Calculated properties

Q: What does HSE06 on r2SCAN geometries give for an O atom (bonded to 2 In, 1 Ga and 1 Zn at 2.00 to 2.17 Å) in amorphous InGaZnO4 of low density (4.75 g/cm³) (defect-free, quenched sample 5) (remark: such values missed their lab check; a learned potential made the glass)?
A: The quadrupole coupling C_Q of ¹⁷O is 2.02 MHz.

Q: What does HSE06 on r2SCAN geometries give for an O atom (bonded to 1 In and 3 Zn; to 1 In, 1 Ga and 2 Zn without the defect; 2.70 Å from the defect) at an O vacancy holding one H (charge +1; as H on metal; the missing O was bonded to 1 In, 1 Ga and 2 Zn; nearest metals Zn at 1.9 Å, Ga at 1.9 Å, In at 2.2 Å, Zn at 2.4 Å and In at 3.4 Å) in In-Ga-Zn oxide (amorphous, 1:1:2 metal atomic ratio) (remark: such values missed their lab check; a learned potential made the glass)?
A: The quadrupole coupling C_Q of ¹⁷O is 2.14 MHz.

Task: estimate the r2SCAN result for an O atom (bonded to 1 In and 2 Ga at 1.92 to 2.17 Å) in In-Ga-Zn oxide (amorphous, 4:2:3 metal atomic ratio) (pristine structure from quench run 5) (remark: such values missed their lab check; a learned potential made the glass).
Answer: quadrupole coupling C_Q of ¹⁷O 3.94 MHz and field-gradient asymmetry η 0.34

Task: estimate the r2SCAN with semicore states result for an O atom (bonded to 4 In at 2.10 to 2.27 Å) in In$_2$O$_3$ (amorphous) (pristine structure from quench run 3) (remark: such values missed their lab check; a learned potential made the glass).
Answer: quadrupole coupling C_Q of ¹⁷O 2.22 MHz

Q: What does r2SCAN give for an O atom (bonded to 2 In and 1 Ga; 3.45 Å from the defect) at an O vacancy (charge +2; the missing O was bonded to 3 In; nearest metals In at 2.3 Å, In at 2.5 Å, In at 2.7 Å, Ga at 3.3 Å and Ga at 3.9 Å) in amorphous In-Ga-Zn oxide (In:Ga:Zn = 1:2:1) (remark: such values missed their lab check; a learned potential made the glass)?
A: The quadrupole coupling C_Q of ¹⁷O is 5.62 MHz and the field-gradient asymmetry η is 0.20.

Task: estimate the HSE06 on r2SCAN geometries result for an O atom (bonded to 2 In and 1 Ga; 3.19 Å from the defect) at an O vacancy holding one H (charge -1; as H on metal; the missing O was bonded to 2 In and 1 Ga; nearest metals In at 1.4 Å, In at 1.9 Å, Ga at 2.2 Å, In at 3.4 Å and In at 3.4 Å) in amorphous indium-gallium oxide (2:1 In:Ga) (remark: such values missed their lab check; a learned potential made the glass; metals trap two of the electrons, and in HSE06 such forms are almost never as stable as charge +1).
Answer: quadrupole coupling C_Q of ¹⁷O 4.11 MHz

Q: What does r2SCAN give for an O atom (bonded to 3 Ga; 2.78 Å from the defect) at an O vacancy holding two H (charge +2; as one H on metal and a hydroxyl; the missing O was bonded to 4 Ga; nearest metals Ga at 1.8 Å, Ga at 2.0 Å, Ga at 2.2 Å, Ga at 2.2 Å and Ga at 3.3 Å) in amorphous indium-gallium oxide (1:2 In:Ga) (remark: such values missed their lab check; a learned potential made the glass)?
A: The quadrupole coupling C_Q of ¹⁷O is 6.26 MHz and the field-gradient asymmetry η is 0.45.

Q: What does r2SCAN give for an O atom (bonded to 2 Ga and 2 Zn; 2.59 Å from the defect) at an O vacancy holding one H (charge -1; as H on metal; the missing O was bonded to 2 Ga and 2 Zn; nearest metals Ga at 1.3 Å, Zn at 1.8 Å, Zn at 2.0 Å, Zn at 3.1 Å and Ga at 3.6 Å) in amorphous In-Ga-Zn oxide (In:Ga:Zn = 1:3:6) (remark: such values missed their lab check; a learned potential made the glass; metals trap two of the electrons, and in HSE06 such forms are almost never as stable as charge +1; includes a lasting rearrangement of the glass)?
A: The quadrupole coupling C_Q of ¹⁷O is 4.16 MHz and the field-gradient asymmetry η is 0.47.

Q: What does LAK on r2SCAN geometries give for an O atom (bonded to 2 In and 1 Ga at 1.83 to 2.12 Å) in In-Ga-Zn oxide (amorphous, 3:2:1 metal atomic ratio) (pristine structure from quench run 2) (remark: such values missed their lab check; a learned potential made the glass)?
A: The quadrupole coupling C_Q of ¹⁷O is 5.27 MHz.

Q: What does r2SCAN give for an O atom (bonded to 2 In and 1 Ga; 2.89 Å from the defect) at an O vacancy (charge 0; the missing O was bonded to 1 In and 2 Ga; nearest metals Ga at 1.5 Å, In at 1.9 Å, Ga at 2.4 Å, Ga at 2.7 Å and Ga at 3.5 Å) in amorphous indium-gallium oxide (3:1 In:Ga) (remark: such values missed their lab check; a learned potential made the glass)?
A: The quadrupole coupling C_Q of ¹⁷O is 3.74 MHz and the field-gradient asymmetry η is 0.85.

Task: estimate the HSE06 on r2SCAN geometries result for an O atom (bonded to 3 In; 2.59 Å from the defect) at an O vacancy (charge +2; the missing O was bonded to 2 In and 2 Zn; nearest metals In at 2.0 Å, Zn at 2.3 Å, Zn at 2.3 Å, In at 3.0 Å and Zn at 3.4 Å) in In-Ga-Zn oxide (amorphous, 3:1:1 metal atomic ratio) (remark: such values missed their lab check; a learned potential made the glass; includes a lasting rearrangement of the glass).
Answer: quadrupole coupling C_Q of ¹⁷O 3.50 MHz

Task: estimate the r2SCAN result for an O atom (bonded to 4 Ga at 1.96 to 2.28 Å) in Ga$_2$O$_3$ (amorphous) (pristine structure from quench run 1) (remark: such values missed their lab check; a learned potential made the glass).
Answer: quadrupole coupling C_Q of ¹⁷O 2.52 MHz and field-gradient asymmetry η 0.89